First-principles data

Crystal & Space group & Method & Result & experiment \\
\hline
Ag2MgTe2 & P-3m1 & r²SCAN+rVV10 & theoretical density 6.63 g/cm3; formation energy with respect to competing phases 41 meV per atom; cohesive energy E$_{c}$ 3.05 eV atom⁻¹ & - \\
cubic Cs$_{2}$F$_{6}$KRh & Fm$\bar{3}$m & r²SCAN+rVV10 & theoretical density 4.78 g/cm3; formation energy with respect to competing phases -49 meV per atom; cohesive energy E$_{c}$ 4.07 eV atom⁻¹ & density 4.59 g/cm³ (elpasolite, powder) \\
tetragonal ordered Ba$_{0.5}$Sr$_{0.5}$B$_{2}$C$_{2}$ & I422 & DFT-r2SCAN & theoretical density 4.15 g/cm3; formation energy with respect to competing phases 32 meV per atom; cohesive energy E$_{c}$ 6.23 eV atom⁻¹ & - \\
rhombohedral F$_{6}$ITl & R$\bar{3}$ & r²SCAN+rVV10 & theoretical density 4.99 g/cm3; cohesive energy E$_{c}$ 2.85 eV atom⁻¹ & - \\
hexagonal antiperovskite Ba$_{3}$BiN & - & r²SCAN+rVV10 & theoretical density 6.30 g/cm3; formation energy with respect to competing phases -159 meV per atom; cohesive energy E$_{c}$ 3.89 eV atom⁻¹ & - \\
K2ZrSb2O6 & R-3m & DFT-r2SCAN & theoretical density 4.32 g/cm3; cohesive energy E$_{c}$ 4.81 eV atom⁻¹ & - \\
monoclinic RbS$_{2}$Sb & C2/c & r²SCAN+rVV10 & theoretical density 3.56 g/cm3; formation energy with respect to competing phases 15 meV per atom; cohesive energy E$_{c}$ 3.30 eV atom⁻¹ & - \\
tetragonal ordered NaGa$_{0.5}$Al$_{0.5}$SiO$_{4}$ & P$\bar{4}$ & DFT-r2SCAN & theoretical density 2.88 g/cm3; formation energy with respect to competing phases 7 meV per atom; cohesive energy E$_{c}$ 5.65 eV atom⁻¹ & - \\
orthorhombic Br$_{2}$CsGaS & Pca2$_{1}$ & DFT-r2SCAN & theoretical density 3.72 g/cm3; formation energy with respect to competing phases 11 meV per atom; cohesive energy E$_{c}$ 3.20 eV atom⁻¹ & - \\
orthorhombic Al$_{6}$Ga$_{4}$Sn & Immm & DFT-r2SCAN & theoretical density 4.73 g/cm3; cohesive energy E$_{c}$ 3.21 eV atom⁻¹; DOS at the Fermi level 0.372 per eV per atom & - \\
Li2CoF4 & I4/mmm & r²SCAN+U & theoretical density 3.53 g/cm3 & - \\
BaAgP & P63/mmc & DFT-r2SCAN & theoretical density 5.84 g/cm3; formation energy with respect to competing phases -64 meV per atom; cohesive energy E$_{c}$ 3.65 eV atom⁻¹ & - \\
LaIr2GeSi & I4mm & DFT-r2SCAN & theoretical density 11.37 g/cm3; formation energy with respect to competing phases -3 meV per atom; DOS at the Fermi level 0.32 per eV per atom & - \\
orthorhombic CaH$_{2}$LaSi$_{2}$ & Amm2 & DFT-r2SCAN & theoretical density 3.78 g/cm3; formation energy with respect to competing phases 33 meV per atom; cohesive energy E$_{c}$ 3.99 eV atom⁻¹; DOS at the Fermi level 0.21 per eV per atom & - \\
triclinic LiBrO$_{3}$·H$_{2}$O & P1 & vdW-DF3-opt2 & theoretical density 2.76 g/cm3 & - \\
orthorhombic B$_{6}$Ca$_{3}$Rh$_{8}$ & Fmmm & DFT-r2SCAN & theoretical density 7.36 g/cm3; formation energy with respect to competing phases -4 meV per atom; cohesive energy E$_{c}$ 5.81 eV atom⁻¹; DOS at the Fermi level 0.27 per eV per atom & - \\
trigonal Bi$_{2}$PbPo$_{2}$ & P$\bar{3}$m1 & r²SCAN+rVV10 & theoretical density 9.58 g/cm3; formation energy with respect to competing phases 9 meV per atom; cohesive energy E$_{c}$ 2.80 eV atom⁻¹; DOS at the Fermi level 0.03 per eV per atom & - \\
monoclinic Hg$_{3}$In$_{2}$Se$_{6}$ & C2 & optB86b-vdW & theoretical density 6.73 g/cm3; formation energy with respect to competing phases 22 meV per atom & - \\
Ta2Si2N5 & P-6m2 & r²SCAN+rVV10 & theoretical density 8.12 g/cm3; formation energy with respect to competing phases 105 meV per atom; cohesive energy E$_{c}$ 6.85 eV atom⁻¹; DOS at the Fermi level 0.24 per eV per atom & - \\
tetragonal BiCsO$_{6}$Ti$_{2}$ & P4/mmm & r²SCAN+rVV10 & theoretical density 5.63 g/cm3; formation energy with respect to competing phases 58 meV per atom; cohesive energy E$_{c}$ 5.68 eV atom⁻¹ & - \\
rhombohedral BiCrMnTe$_{4}$ & R3m & r²SCAN+rVV10 & theoretical density 6.96 g/cm3; formation energy with respect to competing phases 52 meV per atom; cohesive energy E$_{c}$ 3.19 eV atom⁻¹; DOS at the Fermi level 0.11 per eV per atom & - \\
Sc2Zr12Ni10Cu41 & P-6 & DFT-r2SCAN & theoretical density 8.29 g/cm3; formation energy with respect to competing phases 14 meV per atom; cohesive energy E$_{c}$ 4.56 eV atom⁻¹; DOS at the Fermi level 0.51 per eV per atom & - \\
orthorhombic BrFSn & Pnma & r²SCAN+rVV10 & theoretical density 5.23 g/cm3; formation energy with respect to competing phases 12 meV per atom; cohesive energy E$_{c}$ 3.59 eV atom⁻¹ & - \\
rhombohedral NiO$_{6}$Sr$_{2}$Zr & R$\bar{3}$ & DFT-r2SCAN & theoretical density 5.80 g/cm3; cohesive energy E$_{c}$ 5.82 eV atom⁻¹ & - \\